| compound | symmetry | case | functional | remark | formation enthalpy [eV atom⁻¹] | observed |
|---|---|---|---|---|---|---|
| TiSn3O8 | No. 21 | - | MACE-MPA-0 (machine-learned potential) | - | -2.10 | - |
| magnesium oxide | No. 225 | - | SCAN | - | -3.08 | formation enthalpy -3.12 eV/atom (298 K) |
| HfTaS2Te2 | P2/m | sheet, 1 layer | rev-vdW-DF2 | - | -0.90 | - |
| TiCo3Al2 | No. 51 | - | PBE | - | -0.57 | - |
| GeSi2C2Sn | No. 119 | - | r2SCAN | - | 0.42 | - |
| AlB2-type tantalum diboride | No. 191 | - | rev-vdW-DF2 | doubtful: it includes the strain energy of another functional's geometry | -0.68 | formation enthalpy -209.3 kJ/mol (298 K) |
| Cd4MgZnSe2Te4 | No. 156 | - | PET-OMAD-S (machine-learned potential) | - | -0.53 | - |
| Ga3P2N | No. 36 | - | PBEsol | - | -0.39 | - |
| CsRbAg4I6 | Amm2 | - | PET-OMAD-S (machine-learned potential) | - | -0.76 | - |
| HfNbW4Zr2Si8 | No. 6 | - | PET-OMat-S (machine-learned potential) | - | -0.37 | - |
| ZrFe6Ge6 | No. 191 | - | MACE-MPA-0 (machine-learned potential) | - | -0.26 | - |
| scandium aluminate | No. 161 | - | PBE | - | -3.23 | - |
| InGaAl2O6 | No. 8 | - | PBE | - | -2.28 | - |
| Fe2CoNiB2 | No. 42 | - | LDA | - | -0.35 | - |
| Zr2HfNbO8 | No. 121 | - | SevenNet-0 (machine-learned potential) | - | -3.12 | - |
| Au5CuSn6 | No. 12 | - | MACE-MPA-0 (machine-learned potential) | - | -0.16 | - |
| InGa3As3Sb | No. 8 | - | r2SCAN | doubtful: it includes the strain energy of another functional's geometry | -0.35 | - |
| ordered Na0.625Li0.375F | No. 139 | - | PBE+D3(BJ) | doubtful: it includes the strain energy of another functional's geometry | -2.81 | - |
| Cu6SbAsSe8 | Amm2 | - | MACE-MPA-0 (machine-learned potential) | - | -0.17 | - |
| Pt2GeSi | Pmn21 | - | vdW-DF-cx | doubtful: it includes the strain energy of another functional's geometry | -0.53 | - |
| Al2Ga4As3I3 | No. 8 | - | LDA | doubtful: it includes the strain energy of another functional's geometry | -0.25 | - |
| PtPdGe2 | Pmc21 | - | PBEsol | - | -0.51 | - |
| InAlSe3 | No. 155 | - | PBE | - | -0.60 | - |
| ordered GaP0.5As0.5 | No. 156 | - | PBE | doubtful: it includes the strain energy of another functional's geometry | -0.34 | - |
| CrSeTe | P3m1 | sheet, 1 layer | rev-vdW-DF2 | - | -0.20 | - |
| BiSbSe2Te | R3m | - | PET-OMat-S+D3(BJ) (machine-learned potential) | - | -0.25 | - |
| NaLiN2O6 | No. 148 | - | PBEsol | doubtful: it includes the strain energy of another functional's geometry | -1.06 | - |
| ordered Mg0.5Zn0.5O | No. 156 | - | PBEsol | - | -2.08 | - |
| In3Sb3SeS8 | No. 8 | - | PBE+D3 | - | -0.53 | - |
| IrPtRh4Co6 | No. 1 | - | r2SCAN | - | -0.02 | - |
| ZrTi2N3 | No. 164 | - | SevenNet-0 (machine-learned potential) | - | -1.72 | - |
| TaW2 | No. 69 | - | PET-OMAD-S (machine-learned potential) | - | -0.04 | - |